We ran ωB97X-D3(BJ) on gaseous InMe2(iPr-amd)⁻ (doublet, rearranged, anion of: (N,N'-diisopropylacetamidinato)dimethylindium) (remark: the ion is at best metastable) and found that its charge on the In atom from Hirshfeld population analysis (HPA) is 0.26 e and its Hirshfeld spin population on the In atom is 0.65.